First-principles data

Formula & Space group & System & Functional & Remark & Transition level above valence band (+1/0) [eV] & Transition level below conduction band (+1/0) [eV] \\
\hline
monoclinic HfO$_{2}$ & No. 14 & (Zr$_\text{Hf}$ + Va$_\text{O}$) complex, oxygen site having 3 hafnium neighbours, mean distance 2.08 Å, excess of spin-up over spin-down worth 1 μB at charge +1 and 0 μB at charge 0, charge 0 relaxed to a metastable form & HISS & this method missed its lab check & 4.75 & 1.83 \\